Calculated properties

crystal, space group, theory, "relative energy ΔE of the lowest-energy competitor found (crystal = 0, energies and relaxed geometries from the same ML force field) [meV per atom]"
TaOsGe, Pnma, the learned potential PET-MAD, -41
K3CuZn2As3, P-62m, the learned potential PET-MAD, -19
Ta2Te, P4/nmm, the learned potential PET-MAD, 117
Na3BaIO6, C2, the learned potential PET-MAD, -123
V2SiO4, Fd-3m, the learned potential PET-OMATPES, 29
AcPaO4, R-3m, the learned potential PET-MAD, 20
AuXeF3, Cm, the learned potential PET-MAD, -135
K2CoH7, Imm2, the learned potential PET-OMATPES, -28
AlCrVO4, Imma, the learned potential PET-OMATPES, 87
Li2BaO(O2), P4/mmm, the learned potential PET-MAD, -37
LiMn2O2(PO4), P-1, the learned potential PET-OMATPES, -9
YRhPtSi2, P4/nmm, the learned potential PET-MAD, 25